Simulation summary

| compound | space group | system | theory | remark | result | expt. |
|---|---|---|---|---|---|---|
| Gd3OSc | Pm-3m, no. 221 | pressurized to 4.5 GPa | DFT-HSE06 | not the ground state | net magnetization 4.90 μB per atom | - |
| Cs3RbBr4 | Cmmm | - | DD-r2SCANH | - | calculated E_g 7.41 eV | - |
| As2Ba2MnO2Zn2 | I4/mmm, no. 139 | +0.5% biaxial strain parallel to (001) | DFT-r2SCAN | - | softest optical mode frequency at q = 0 (negative if unstable) 60.92 cm⁻¹ | - |
| Br2CdCl2Li2 | Cmmm, no. 65 | lattice fixed to that of Li2MgCl2Br2 | DFT-HSE06 | - | calculated E_g 4.43 eV | - |
| CO3Ta4 | Pm-3m, no. 221 | - | SevenNet-0 (machine-learned potential) | - | ω_max(Γ) of the simulation cell 378.3 cm⁻¹ | - |
| CNTiW | R3m, no. 160 | pressurized to 7.5 GPa | optB88-vdW | - | mean atomic volume 10.0 Å³ per atom | - |
| chalcopyrite GeMgP2 | - | - | DFT-HSE06 | doubtful: it includes the strain energy of another functional's geometry | formation enthalpy -0.38 eV per atom | - |
| MgMoO6Te | P312, no. 149 | - | HSEsol | - | calculated E_g 1.92 eV | - |
| NaHSe | Ama2 | - | DFT-PBEsol | - | lattice constant a 7.647 angstrom; b lattice parameter 6.439 angstrom; c-axis length 6.037 angstrom; crystal density 2.301 g cm⁻³; mean NN distance 1.964 angstrom | - |
| zinc-blende CdTe | F-43m, no. 216 | ε_[111] = +0.5%, uniaxial | DFT-HSE06 | - | calculated E_g 1.51 eV | unstrained CdTe (F-43m): band gap 1.5 eV (bulk) |
| CsRbHCl | R3m | - | DFT-r2SCAN | doubtful | direction-averaged hole mass m_h (harmonic mean) 6.693 m0 | - |
| Cu2GaS4Tl | I-4, no. 82 | - | DFT-r2SCAN | without LO-TO splitting | maximum zone-center phonon frequency (no LO-TO splitting) 323 cm⁻¹ | - |
| GeO4Zr | Cmmm, no. 65 | - | N12 | - | static dielectric constant κ 26.3 | - |
| GaLiSrZn2 | Imm2, no. 44 | - | HSE12+SOC | - | electronic density of states near the Fermi level (within about 0.2 eV) 0.428 states/eV per atom | - |
| Ba2BiO6Sc | R-3, no. 148 | - | DFT (LDA) | - | average high-frequency dielectric constant 5.168; n_avg (long-wavelength limit, mean over directions) 2.273 | - |
| AuBrClCs4I | P2/m, no. 10 | - | DFT-PBEsol | - | VRH shear modulus G 5.27 GPa; Young's modulus E in the Hill approximation 13.73 GPa; ω_max(Γ) of the simulation cell 104.2 cm⁻¹; formation energy referenced to the P2/m phases of Cs4AuBr2Cl and Cs4AuI2Cl 0.625 meV atom⁻¹; Poisson's ratio (Voigt–Reuss–Hill average) 0.302; polycrystalline longitudinal elastic wave velocity v_l 2.080 km/s | - |
| O3SrTa | P4/mbm, no. 127 | - | HISS+SOC | - | calculated E_g 0.00 eV | - |
| CsH2K | R3m, no. 160 | lattice fixed to that of CsRbH2 | DFT-HSE06 | - | calculated E_g 3.67 eV | - |
| CaLa | P4/nmm, no. 129 | - | DFT (LDA) | - | mean atomic volume 35.5 Å³ per atom | - |
| F6GeSr | Fm-3m, no. 225 | - | DFT-PBEsol | - | mean atomic volume 18.5 Å³ per atom | - |
| CuGa4Pt | P4/mmm, no. 123 | - | DFT-PBEsol | - | ρ_0λ within the basal plane 9.124 10⁻¹⁶ Ω m²; out-of-plane (c-axis) ρλ product 10.43 10⁻¹⁶ Ω m²; Poisson's ratio (Voigt–Reuss–Hill average) 0.393; polycrystalline longitudinal elastic wave velocity v_l 3.976 km/s; shear sound speed (polycrystalline) 1.673 km/s; elastic Debye temperature θ_D 221.0 K | - |
| Mo2RuW3 | P4/mmm, no. 123 | - | TPSS | - | electronic density of states near the Fermi level (within about 0.2 eV) 0.921 states/eV per atom | - |
| ScCoIr2B2 | Cccm | -2% biaxial strain in the (010) plane | PET-OMat-S (machine-learned potential) | - | mean atomic volume 11.9 Å³ per atom | - |
| Ge2Se3 | R-3 | - | mBEEF | - | electronic density of states near the Fermi level (within about 0.2 eV) 0.355 states/eV per atom | - |